Compound  Space group  Method  Remark  Enthalpy of formation [eV atom⁻¹]
MgCo2O3  Cmc21  PBE  -  -1.37
HfZr2RuN2  Amm2, no. 38  PBE  doubtful: it includes the strain energy of another functional's geometry  -0.90